(Sc, Ta)-codoped t-ZrO2 (P42/nmc) with dopants on 3.12% and 3.12% of cation sites, respectively, stress-free, one quasi-random Zr30ScTaO64 cell; HSE06 on r2SCAN+rVV10 geometries (remark: the same calculation in r2SCAN+rVV10 missed its lab check); energy relative to the polar orthorhombic Pca2_1 phase: 33.9 meV per formula unit
tetragonal (P42/nmc) HfO2 with La on 6.25% of the cation sites, Gd on 6.25% of the cation sites and compensating vacancies on 3.12% of the O sites, stress-free, one quasi-random Hf28La2Gd2O62 cell; LDA (remark: the same calculation in r2SCAN+rVV10 missed its lab check; the tetragonal cell is distorted, and is tetragonal only on average); energy relative to the polar orthorhombic Pca2_1 phase: -25.7 meV per formula unit
Zn-doped antipolar orthorhombic Pbca Hf0.5Zr0.5O2 with 3.12% Zn on the cation sites and 1.56% charge-compensating O vacancies on the O sites, stress-free, one quasi-random Zr16Hf15ZnO63 cell; LDA (remark: not checked against measurements); energy relative to the polar orthorhombic Pca2_1 phase: -11.1 meV per formula unit
antipolar Pbca HfO2 co-doped with 6.25% La on the cation sublattice and 3.12% F on the anion sublattice, stress-free, one quasi-random Hf30La2O62F2 cell; LDA (remark: not checked against measurements); energy relative to the polar orthorhombic Pca2_1 phase: -12.0 meV per formula unit
Hf0.5Zr0.5O2, antipolar o-phase (Pbca), Al on 6.25% of cation sites, 1.56% of O sites vacant for charge compensation and another 3.12% of O sites vacant without compensation, stress-free, one quasi-random Hf15Zr15Al2O61 cell; r2SCAN+rVV10 (remark: not checked against measurements); energy relative to the polar orthorhombic Pca2_1 phase: 2.1 meV per formula unit
t-Hf0.5Zr0.5O2:Yb (P42/nmc) with 6.25% Yb on the cation sublattice and 1.56% charge-compensating V_O on the O sublattice, stress-free, one quasi-random Hf15Zr15Yb2O63 cell; HSE06 on r2SCAN+rVV10 geometries (remark: the same calculation in r2SCAN+rVV10 missed its lab check); energy relative to the polar orthorhombic Pca2_1 phase: 24.6 meV per formula unit
monoclinic ZrO2 (P21/c) with compensating vacancies on 3.12% of the O sites and 12.5 cat.% Y successively filling adjacent cation planes perpendicular to the b axis of the polar phase, stress-free, Zr28Y4O62 cell; r2SCAN+rVV10 (remark: not checked against measurements; the polar phase is strongly distorted); energy relative to the polar orthorhombic Pca2_1 phase: 0.2 meV per formula unit
t-Hf0.5Zr0.5O2 (space group P42/nmc) co-doped with 3.12% Al and 3.12% Y on cation sites plus 1.56% compensating V_O per O site, stress-free, one quasi-random Hf15Zr15AlYO63 cell; r²SCAN (remark: the same calculation in r2SCAN+rVV10 missed its lab check); energy relative to the polar orthorhombic Pca2_1 phase: 16.6 meV per formula unit
monoclinic P21/c Hf0.5Zr0.5O2 with 12.5% of the cation sites substituted by Mo and 6.25% left vacant for charge compensation, stress-free, one quasi-random Zr14Hf12Mo4O64 cell; LDA (remark: not checked against measurements); energy relative to the polar orthorhombic Pca2_1 phase: -72.0 meV per formula unit
t-Hf0.5Zr0.5O2:Ga (P42/nmc) with 6.25% Ga on the cation sublattice and 1.56% charge-compensating V_O on the O sublattice, stress-free, one quasi-random Hf15Zr15Ga2O63 cell; r²SCAN (remark: the same calculation in r2SCAN+rVV10 missed its lab check; the tetragonal cell has distorted in this method); energy relative to the polar orthorhombic Pca2_1 phase: 14.7 meV per formula unit
antipolar orthorhombic (Pbca) ZrO2 with La on 12.5% of the cation sites and compensating vacancies on 3.12% of the O sites, with the dopants filling adjacent cation planes in turn, normal to the polar phase's b axis, stress-free, Zr28La4O62 cell; LDA (remark: not checked against measurements); energy relative to the polar orthorhombic Pca2_1 phase: -6.3 meV per formula unit
monoclinic (P21/c) HfO2 with Cd on 3.12% of the cation sites and compensating vacancies on 1.56% of the O sites, stress-free, one quasi-random Hf31CdO63 cell; HSE06 on r2SCAN+rVV10 geometries (remark: not checked against measurements); energy relative to the polar orthorhombic Pca2_1 phase: -68.7 meV per formula unit
(Y, Ta) co-doped monoclinic HfO2 (P21/c) with 3.12% Y and 3.12% Ta on the cation sites, stress-free, one quasi-random Hf30YTaO64 cell; r2SCAN+rVV10 (remark: not checked against measurements); energy relative to the polar orthorhombic Pca2_1 phase: -40.7 meV per formula unit
Te-doped Pbcn HfO2 (12.5 cat.% Te), stress-free, one quasi-random Hf28Te4O64 cell; r2SCAN+rVV10 (remark: not checked against measurements); energy relative to the polar orthorhombic Pca2_1 phase: 72.8 meV per formula unit
Sm-doped antipolar orthorhombic Pbca Hf0.5Zr0.5O2 with 12.5% Sm on the cation sites and 3.12% charge-compensating O vacancies on the O sites, stress-free, one quasi-random Hf14Zr14Sm4O62 cell; LDA (remark: not checked against measurements; the polar phase is strongly distorted); energy relative to the polar orthorhombic Pca2_1 phase: 3.2 meV per formula unit
monoclinic (P21/c) ZrO2 with La on 12.5% of the cation sites, Ce on 6.25% of the cation sites and compensating vacancies on 3.12% of the O sites, stress-free, one quasi-random Zr26La4Ce2O62 cell; r2SCAN+rVV10 (remark: not checked against measurements; the polar phase is strongly distorted); energy relative to the polar orthorhombic Pca2_1 phase: 44.3 meV per formula unit
m-HfO2 (space group P21/c) with substitutional V at 3.12% of cation sites and N at 1.56% of anion sites, stress-free, one quasi-random Hf31VO63N cell; HSE06 on r2SCAN+rVV10 geometries (remark: not checked against measurements); energy relative to the polar orthorhombic Pca2_1 phase: -69.5 meV per formula unit
Al-doped antipolar orthorhombic Pbca HfO2 with 12.5% Al on the cation sites and 3.12% charge-compensating O vacancies on the O sites, stress-free, one quasi-random Hf28Al4O62 cell; r²SCAN (remark: not checked against measurements; a more distorted form of the stress-free polar phase is lower); energy relative to the polar orthorhombic Pca2_1 phase: 7.2 meV per formula unit
m-ZrO2 (space group P21/c) with substitutional Y at 6.25% of cation sites and F at 3.12% of anion sites, stress-free, one quasi-random Zr30Y2O62F2 cell; PBEsol (remark: not checked against measurements); energy relative to the polar orthorhombic Pca2_1 phase: -44.7 meV per formula unit
tin-doped tetragonal-phase ZrO2 (P42/nmc), doping level 6.25% of cation sites, stress-free, one quasi-random Zr30Sn2O64 cell; LDA (remark: the same calculation in r2SCAN+rVV10 missed its lab check); energy relative to the polar orthorhombic Pca2_1 phase: 9.5 meV per formula unit
tetragonal (P42/nmc) HfO2 with Si on 6.25% of the cation sites and uncompensated vacancies on 3.12% of the O sites, stress-free, one quasi-random Hf30Si2O62 cell; r2SCAN+rVV10 (remark: this method missed its lab check); energy relative to the polar orthorhombic Pca2_1 phase: 6.0 meV per formula unit
antipolar orthorhombic (Pbca) HfO2 with Ti on 18.8% of the cation sites, stress-free, one quasi-random Hf26Ti6O64 cell; r2SCAN+rVV10 (remark: not checked against measurements); energy relative to the polar orthorhombic Pca2_1 phase: -11.4 meV per formula unit
monoclinic (P21/c) HfO2 with Gd on 3.12% of the cation sites and F on 1.56% of the anion sites, stress-free, one quasi-random Hf31GdO63F cell; HSE06 on r2SCAN+rVV10 geometries (remark: not checked against measurements); energy relative to the polar orthorhombic Pca2_1 phase: -64.9 meV per formula unit
antipolar Pbca phase of HfO2 with Sc and Nb substituted on 3.12% and 3.12% of the cation sites, respectively, stress-free, one quasi-random Hf30ScNbO64 cell; r2SCAN+rVV10 (remark: not checked against measurements); energy relative to the polar orthorhombic Pca2_1 phase: -19.3 meV per formula unit